DFT results

Task: estimate the rev-vdW-DF2 result for the bond-breaking step that turns adsorbed CH3CH into adsorbed CH3C plus hydrogen adatom on Hf/N-terminated HfN(100) (remark: not checked against measurements).
Answer: surface reaction energy ΔE, each adsorbate in its own cell 0.54 eV

Task: estimate the TASK result for interstitial H near the interface of Al2O3 on In-terminated InP(001) (6.1 Å into the InP from interface 2, the lower cation-terminated (001) face of InP against Al2O3, bonded to 1 P at charge +1, bonded to 1 In at charge -1) (remark: one site in one model; a metastable level in HSE06; its depth differs with its charge; the same calculation in HSE06 missed its lab check).
Answer: thermodynamic charge transition level ε(0/-1) referenced to the InP valence band maximum 0.87 eV